Simulation summary

formula, symmetry, case, functional, computed smallest direct gap [eV]
KTlPb2Br6, R3, -, DFT (LDA), 2.315
FrAg₂CuTe₂, C2/m, -, DD-RSH-CAM, 3.745
SrO2, C2/c, +0.75% shear strain between [010] and [001], M06-SX, 5.949
lead disulfide, Pnma, -, DFT (LDA), 0.361